Computed values

| crystal | space group | functional | min. optical phonon freq. at Γ (imag. as negative) [1/cm] |
|---|---|---|---|
| LiAuPbN2 | P-4m2 | PET-OMat-S (machine-learned potential) | -87.70 |
| ordered Sn0.25Si0.75 | R3m | CHGNet 0.3.0 (machine-learned potential) | 52.25 |